Simulation summary

Q: What does DFT-r2SCAN give for Cr₂InN₄Ti₃ (space group P6₃/mmc)?
A: The largest atomic moment is 1.93 μB, the magnetisation is 0.00 T, the size of the spin polarisation at Fermi level is 0.00 % and the lead of parallel spins over the best other order is -38 meV per magnetic atom.

Q: What does DFT-r2SCAN give for C₃MnRe₄ (space group P6̄m2)?
A: The largest atomic moment is 2.28 μB, the magnetisation is 0.00 T, the size of the spin polarisation at Fermi level is 0.00 % and the lead of parallel spins over the best other order is -152 meV per magnetic atom.

Q: What does DFT-r2SCAN give for HfMnAs2 (space group P3m1)?
A: The largest atomic moment is 4.03 μB, the magnetisation is 0.00 T and the lead of parallel spins over the best other order is -111 meV per magnetic atom.

Task: estimate the DFT-r2SCAN result for NaLi2Sc5W10Mo2 (space group P4mm) (remark: the magnetic order is undecided).
Answer: largest atomic moment 0.69 μB, magnetisation 0.00 T, size of the spin polarisation at Fermi level 0.00 % and lead of parallel spins over the best other order -0.3 meV per magnetic atom

Q: What does DFT-r2SCAN give for HfMn (space group Pm3̄m)?
A: The largest atomic moment is 3.29 μB, the magnetisation is 0.78 T, the size of the spin polarisation at Fermi level is 59 % and the lead of parallel spins over the best other order is 4 meV per magnetic atom.

Q: What does DFT-r2SCAN give for AsMn₃ (space group Cmcm)?
A: The largest atomic moment is 4.00 μB, the magnetisation is 0.00 T and the size of the spin polarisation at Fermi level is 0.00 %.

Task: estimate the DFT-r2SCAN result for CoFeLu (space group Imma).
Answer: largest atomic moment 2.66 μB, magnetisation 0.82 T, size of the spin polarisation at Fermi level 33 % and lead of parallel spins over the best other order 136 meV per magnetic atom

Task: estimate the DFT-HSE06 result for O₂₅W₉ (space group P2/m).
Answer: largest atomic moment 0.24 μB and magnetisation 0.04 T